Computed values

When a free-standing β-Ga2O3 (001) slab (C2/m phase) with 6 cation layers (indexed on a 12.2 × 3.0 × 5.8 Å cell, 2×1 cell, with 5 H2O taken up on each face per 37 Å² cell) is calculated with one-shot HSE06 on r2SCAN+rVV10 orbitals and geometries (remark: not checked against measurements; some molecules are loosely bound and turn easily; sensitive to the arrangement of H), the ionisation energy minus that of the adsorbate-free film (taken from the bulk valence band edge, mean of both sides) is -1.44 eV.

When a free-standing (10-10) film of 6 cation layers cut from wurtzite (P63mc) GaN (2×1 cell, with 1 NH3 taken up on each face per 33 Å² cell) is calculated with one-shot HSE06 on r2SCAN+rVV10 orbitals and geometries (remark: not checked against measurements; sensitive to the arrangement of H), the ionisation energy minus that of the adsorbate-free film (taken from the bulk valence band edge, mean of both sides) is -0.66 eV.

We ran one-shot HSE06 on r2SCAN+rVV10 orbitals and geometries on a free-standing (100) film of 6 cation layers cut from antipolar orthorhombic (Pbca) ZrO2 (indexed on a 10.1 × 5.3 × 5.1 Å cell, with 1 × (O replaced by NH) on each face per 27 Å² cell) (remark: not checked against measurements; sensitive to the arrangement of H) and found that its ionisation energy minus that of the adsorbate-free film (taken from the bulk valence band edge, mean of both sides) is -0.83 eV.

When a slab model of the monoclinic Hf0.5Zr0.5O2 (001) surface (P21/c, free-standing, 6 cation layers) (Hf and Zr in alternate planes, with 1 HF taken up on each face per 27 Å² cell) is calculated with one-shot HSE06 on r2SCAN+rVV10 orbitals and geometries (remark: not checked against measurements; sensitive to the arrangement of H), the ionisation energy minus that of the adsorbate-free film (taken from the bulk valence band edge, mean of both sides) is 0.15 eV.